DFT results

r²SCAN gives Pd2SnTe (P-6m2) a C11 of 144 GPa, a C12 of 102 GPa, a C13 of 79.7 GPa, a C33 of 155 GPa and a C44 of 44.4 GPa.
r²SCAN predicts that Ti(IO3)4 (titanium(IV) iodate) (P-1) has a C45 of 8.6 GPa, a C46 of 8.8 GPa and a C56 of -7.5 GPa.
r²SCAN gives Sc4Pd2AuZn (R-3m) a C11 of 165 GPa, a C12 of 85.6 GPa, a C13 of 78.1 GPa, a C33 of 161 GPa, a C44 of 34.7 GPa and a C14 of -8.8 GPa.
r²SCAN predicts that Ti2Co3Ir3 (Pmmm) has a C44 of 148 GPa, a C55 of 167 GPa and a C66 of 194 GPa.
r²SCAN+rVV10 gives La4As2PTe (P2/m) a C46 of 21.4 GPa.
r²SCAN predicts that Y4AlSi4 (C2/m) has a C44 of 80.4 GPa, a C55 of 51.6 GPa, a C66 of 68.9 GPa, a C15 of 0.2 GPa, a C25 of -0.1 GPa and a C35 of 10.6 GPa.
r²SCAN gives Ca2AlGeAs (P21/m) a C46 of 5.6 GPa.
r²SCAN+rVV10 gives Cs2GeP2 (Ibam) a C44 of -0.1 GPa, a C55 of 12.2 GPa and a C66 of 2.9 GPa.
r²SCAN gives Ta4Ir5Sb5 (I-4) a C11 of 254 GPa, a C12 of 128 GPa, a C13 of 135 GPa, a C33 of 256 GPa, a C44 of 80.8 GPa and a C66 of 68.2 GPa.
r²SCAN predicts that NdCuSe2 (P21/c) has a C44 of 38.1 GPa, a C55 of 30.4 GPa, a C66 of 43.6 GPa, a C15 of 4.2 GPa, a C25 of -1.4 GPa and a C35 of -4.2 GPa.
r²SCAN+U gives Ba2CoMnAl2F14 (C2/c) a C11 of 109 GPa, a C12 of 61.3 GPa, a C13 of 45.2 GPa, a C22 of 128 GPa, a C23 of 48.5 GPa and a C33 of 146 GPa.
r²SCAN predicts that TiTa2Mo6 (P-31m) has a C11 of 363 GPa, a C12 of 166 GPa, a C13 of 190 GPa, a C33 of 311 GPa, a C44 of 103 GPa and a C15 of -17.9 GPa.
r²SCAN+U gives Tl2Co(H2P2O7)2·2H2O (P-1) a C45 of 0.3 GPa, a C46 of 0.5 GPa and a C56 of 0.6 GPa.
r²SCAN predicts that Ta2P (Pnnm) has a C11 of 409 GPa, a C12 of 138 GPa, a C13 of 151 GPa, a C22 of 395 GPa, a C23 of 182 GPa and a C33 of 352 GPa.
r²SCAN gives CrBON (Pmc21) a C44 of 37.1 GPa, a C55 of 100 GPa and a C66 of 95.9 GPa.
r²SCAN+U gives CoSO4 (Cmcm) a C44 of 49.9 GPa, a C55 of 39.2 GPa and a C66 of 37.2 GPa.
r²SCAN predicts that superfluorous phase B (Mg10Si3O14F4) has a C11 of 281 GPa, a C12 of 79.1 GPa, a C13 of 89.2 GPa, a C22 of 295 GPa, a C23 of 86.7 GPa and a C33 of 290 GPa.
r²SCAN+rVV10 gives C11H7N5 (Cc) a C46 of 0.5 GPa.
r²SCAN gives SrNb7O9 (P4/mmm) a C11 of 496 GPa, a C12 of 96.9 GPa, a C13 of 102 GPa, a C33 of 369 GPa, a C44 of 92.1 GPa and a C66 of 119 GPa.
r²SCAN predicts that CuSO4 (Pnma) has a C11 of 167 GPa, a C12 of 52.9 GPa, a C13 of 67.2 GPa, a C22 of 102 GPa, a C23 of 36.9 GPa and a C33 of 90.2 GPa.
r²SCAN gives Sc2NiGa3 (Cm) a C11 of 185 GPa, a C12 of 61.7 GPa, a C13 of 54.4 GPa, a C22 of 182 GPa, a C23 of 83.7 GPa and a C33 of 162 GPa.
r²SCAN gives CrCoIr2 (Pmmn) a C44 of 150 GPa, a C55 of 81.2 GPa and a C66 of 144 GPa.
r²SCAN predicts that Mg2Zn3 (Cmce) has a C11 of 132 GPa, a C12 of 31.3 GPa, a C13 of 39.0 GPa, a C22 of 99.1 GPa, a C23 of 47.1 GPa and a C33 of 110 GPa.
r²SCAN gives Ni3Si (trinickel silicide) (Fm-3m) (remark: elastically unstable) a C11 of 220 GPa, a C12 of 244 GPa and a C44 of 130 GPa.